{"formula": "HfTeHF", "sg": "Pmmm, no. 47", "xc": "PBEsol", "remark": "doubtful", "mean distance from F to its 2 nearest neighbours [Å]": 2.046}